[r2SCAN] La3Ru2Ga3 [C2/m]: Bader partial charge averaged over La sites = 1.25 e, Bader partial charge averaged over Ru sites = -1.02 e, Bader partial charge averaged over Ga sites = -0.58 e
[r2SCAN] La7GeN5 [Cmcm, No. 63]: Bader partial charge averaged over La sites = 1.56 e, Bader partial charge averaged over Ge sites = -1.78 e, Bader partial charge averaged over N sites = -1.83 e
[r2SCAN] CrCu4Se4 [I-42m, No. 121]: Bader partial charge averaged over Cu sites = 0.43 e, Bader partial charge averaged over Cr sites = 1.08 e, Bader partial charge averaged over Se sites = -0.70 e
[r2SCAN] Mo6WV [P4/mmm, No. 123]: Bader partial charge averaged over V sites = 0.75 e, Bader partial charge averaged over W sites = -0.19 e, Bader partial charge averaged over Mo sites = -0.09 e
[r2SCAN] PbP2O7 [P2_1, No. 4]: Bader partial charge averaged over Pb sites = 2.40 e, Bader partial charge averaged over P sites = 3.89 e, Bader partial charge averaged over O sites = -1.45 e
[r2SCAN] RuYBN [P4/nmm, No. 129]: Bader partial charge averaged over Y sites = 1.96 e, Bader partial charge averaged over Ru sites = -0.32 e, Bader partial charge averaged over B sites = 0.48 e, Bader partial charge averaged over N sites = -2.13 e
[r2SCAN] Zn4Ag2Pd2Ba3 [P-3m1, No. 164]: Bader partial charge averaged over Ba sites = 1.23 e, Bader partial charge averaged over Pd sites = -1.09 e, Bader partial charge averaged over Ag sites = -0.63 e, Bader partial charge averaged over Zn sites = -0.07 e
[r2SCAN] Ni2CoSc3 [P4/mmm, No. 123]: Bader partial charge averaged over Sc sites = 1.47 e, Bader partial charge averaged over Co sites = -1.45 e, Bader partial charge averaged over Ni sites = -1.47 e
[r2SCAN+rVV10] Sn3Pb2CaTe6 [C2/m, No. 12]: Bader partial charge averaged over Ca sites = 1.46 e, Bader partial charge averaged over Pb sites = 0.73 e, Bader partial charge averaged over Sn sites = 0.75 e, Bader partial charge averaged over Te sites = -0.86 e
[r2SCAN] FeNiP [P-62m]: Bader partial charge averaged over Fe sites = 0.70 e, Bader partial charge averaged over Ni sites = 0.02 e, Bader partial charge averaged over P sites = -0.73 e
[r2SCAN] Pt2Pd6Fe [P4_2/mnm, No. 136]: Bader partial charge averaged over Fe sites = 0.97 e, Bader partial charge averaged over Pd sites = -0.04 e, Bader partial charge averaged over Pt sites = -0.38 e
[r2SCAN] Sn2Cu2La [I4/mmm, No. 139]: Bader partial charge averaged over La sites = 1.50 e, Bader partial charge averaged over Cu sites = -0.31 e, Bader partial charge averaged over Sn sites = -0.44 e
[r2SCAN] Al5Co2Ti4 [P2/m, No. 10]: Bader partial charge averaged over Ti sites = 1.18 e, Bader partial charge averaged over Co sites = -1.91 e, Bader partial charge averaged over Al sites = -0.18 e
[r2SCAN] Pt2IrMg4 [R-3m, No. 166]: Bader partial charge averaged over Mg sites = 1.58 e, Bader partial charge averaged over Ir sites = -1.60 e, Bader partial charge averaged over Pt sites = -2.37 e
[r2SCAN] Al3PdSr3Si2 [P-62m, No. 189]: Bader partial charge averaged over Sr sites = 1.29 e, Bader partial charge averaged over Pd sites = -1.84 e, Bader partial charge averaged over Al sites = 0.55 e, Bader partial charge averaged over Si sites = -1.84 e
[r2SCAN] Mg7Y2 [R-3m, No. 166]: Bader partial charge averaged over Y sites = 1.25 e
[r2SCAN] SnGa3Ag12 [P4/mmm, No. 123]: Bader partial charge averaged over Ag sites = -0.08 e, Bader partial charge averaged over Ga sites = 0.25 e, Bader partial charge averaged over Sn sites = 0.26 e
[r2SCAN+U+rVV10] VNaCl4 [C2/c, No. 15]: Bader partial charge averaged over Na sites = 0.88 e, Bader partial charge averaged over V sites = 1.78 e, Bader partial charge averaged over Cl sites = -0.66 e
[r2SCAN] Ga4Pt3IrCa2 [P-4m2, No. 115]: Bader partial charge averaged over Ca sites = 1.47 e, Bader partial charge averaged over Ir sites = -0.96 e, Bader partial charge averaged over Pt sites = -1.34 e, Bader partial charge averaged over Ga sites = 0.51 e
[r2SCAN] Ir2Co [I4/mmm, No. 139]: Bader partial charge averaged over Co sites = 0.46 e, Bader partial charge averaged over Ir sites = -0.23 e
[r2SCAN] KH2C10O8S4 [P-1]: Bader partial charge averaged over K sites = 0.91 e, Bader partial charge averaged over H sites = 0.66 e, Bader partial charge averaged over C sites = 0.59 e, Bader partial charge averaged over O sites = -1.24 e, Bader partial charge averaged over S sites = 0.46 e
[r2SCAN] dicesium sodium hexacyanocobaltate (Cs2NaCo(CN)6) [P2_1/c, No. 14]: Bader partial charge averaged over Cs sites = 0.91 e, Bader partial charge averaged over Na sites = 0.90 e, Bader partial charge averaged over Co sites = 1.01 e, Bader partial charge averaged over C sites = 0.85 e, Bader partial charge averaged over N sites = -1.47 e
[r2SCAN] Bi6MgNb3O18 [P1]: Bader partial charge averaged over Bi sites = 2.01 e, Bader partial charge averaged over Mg sites = 1.77 e, Bader partial charge averaged over Nb sites = 2.82 e, Bader partial charge averaged over O sites = -1.24 e
[r2SCAN+U] Ag3NiP2O8 [C2/m, No. 12]: Bader partial charge averaged over Ag sites = 0.85 e, Bader partial charge averaged over Ni sites = 1.46 e, Bader partial charge averaged over P sites = 3.85 e, Bader partial charge averaged over O sites = -1.46 e
[r2SCAN+rVV10] C9H8AgN5O3S2 [P2_1, No. 4]: Bader partial charge averaged over Ag sites = 0.63 e, Bader partial charge averaged over C sites = 0.45 e, Bader partial charge averaged over O sites = -0.57 e, Bader partial charge averaged over N sites = -0.86 e, Bader partial charge averaged over H sites = 0.12 e, Bader partial charge averaged over S sites = 0.17 e
[r2SCAN] MnGeOS [P4/nmm, No. 129]: Bader partial charge averaged over Mn sites = 1.50 e, Bader partial charge averaged over Ge sites = 0.79 e, Bader partial charge averaged over O sites = -1.34 e, Bader partial charge averaged over S sites = -0.95 e
[r2SCAN] Ca2PtInO6 [P21/c]: Bader partial charge averaged over Ca sites = 1.60 e, Bader partial charge averaged over Pt sites = 1.79 e, Bader partial charge averaged over In sites = 1.96 e, Bader partial charge averaged over O sites = -1.16 e
[r2SCAN] Ga3Pt4NiLa2 [P-4m2, No. 115]: Bader partial charge averaged over La sites = 1.66 e, Bader partial charge averaged over Ni sites = 0.01 e, Bader partial charge averaged over Pt sites = -1.16 e, Bader partial charge averaged over Ga sites = 0.44 e
[r2SCAN] Y13Co2 [P-1]: Bader partial charge averaged over Y sites = 0.53 e, Bader partial charge averaged over Co sites = -3.08 e
[r2SCAN] CaRuF5 [P21/c]: Bader partial charge averaged over Ca sites = 1.71 e, Bader partial charge averaged over Ru sites = 1.83 e, Bader partial charge averaged over F sites = -0.71 e
[r2SCAN] RhNiCo6 [Amm2, No. 38]: Bader partial charge averaged over Co sites = 0.11 e, Bader partial charge averaged over Ni sites = -0.13 e, Bader partial charge averaged over Rh sites = -0.53 e
[r2SCAN] Ag2Pt3Sr [P6/mmm, No. 191]: Bader partial charge averaged over Sr sites = 1.49 e, Bader partial charge averaged over Pt sites = -0.52 e, Bader partial charge averaged over Ag sites = 0.03 e